## TiBi4 (space group P4/mcc)
vdW-DF results
calculated band gap: 0.00 eV

## tetragonal AsIn$_{4}$PSb$_{2}$ (space group P$\bar{4}$m2), Sn-on-Sb substitution, sublattice concentration 1/8
HSE06 results
calculated HOMO-LUMO gap: 0.000 eV
largest single-site spin moment (m$_{max}$): 0.223 μB

## GeTe (space group P212121), sheet, 2 layers
LDA results
ionisation energy: 4.96 eV

## tetragonal NbPd$_{14}$Sc (space group P4/mmm), Cd-on-Pd substitution (site 2 of 5), sublattice concentration 1/28
HSE06 results
ΔE$_{sub}$: -1.33 eV

## tetragonal Cd$_{3}$S$_{4}$Sn (space group P4/mmm), neutral S-site vacancy (next to 5 Cd and 1 Sn), 32 atoms per supercell
r2SCAN results
density of states within about 0.4 eV of the Fermi energy: 0.129 states/eV per atom

## cubic KO$_{3}$Ta
HSE06 results
calculated band gap: 3.52 eV
experiment: band gap = 3.5 eV (n-type)

## monoclinic HfSe$_{3}$TeZr (space group C2/m), 2D sheet, 1L
rVV10 results
conduction band minimum below the vacuum level: 5.19 eV

## tetragonal AgAu$_{4}$Sn$_{3}$Sr$_{2}$ (space group P$\bar{4}$m2)
r2SCAN results
density of states within about 0.4 eV of the Fermi energy: 0.362 states/eV per atom

## cubic C$_{2}$GePbY$_{6}$ (space group Fm$\bar{3}$m)
WC results
cell volume per atom: 22.3 A^3/atom

## Zr6C3O2 (space group C2/m)
MACE-MPA-0 (machine-learned potential) results
cell volume per atom: 13.9 A^3/atom

## Ta2Mo (space group C2/m), Fe substituting for Mo, 1 in 12
OFR2 results
density of states within about 0.4 eV of the Fermi energy: 0.817 states/eV per atom

## tetragonal AsAuPd$_{5}$ (space group P4/mmm), Zn-on-Pd substitution (11-fold site), sublattice concentration 1/20
r2SCAN results
lattice parameter a: 3.975 Å
unit-cell parameter c: 7.087 Å
average distance from the dopant site to its 2 nearest neighbors: 2.609 Å
volume change per atom: 0.206 %